crystal; symmetry; system; method; remark; slope of the formation energy with tensile biaxial strain in the (001) plane (charge 0, minimum over orientations) [meV/%]; slope of the formation energy with tensile biaxial strain in the (001) plane (charge 0, maximum over orientations) [meV/%]; slope of the formation energy with tensile strain under uniaxial stress along [110] (charge 0, minimum over orientations) [meV/%]; slope of the formation energy with tensile strain under uniaxial stress along [110] (charge 0, maximum over orientations) [meV/%]
cubic magnesia; Fm-3m, cubic; Sc–vacancy defect pair (ScMg–VMg), lowest-energy structure taken separately for each charge; HSEsol; "the supercell may bias an open shell's anisotropy; not checked against measurements"; -93; -49; -43; -23